DFT results

α-alumina, defect pair of a Mg substitutional on Al and the H interstitial, charge state -1, total spin 1/2, approximate point group C3
functional: r2SCAN on HSE06 geometries
remark: this charge is never the stable one
total spin population on the Al atoms: 0.01 electrons
total spin population on the H atoms: 0.67 electrons
total spin population on the Mg atoms: 0.01 electrons
total spin population on the O atoms: 0.32 electrons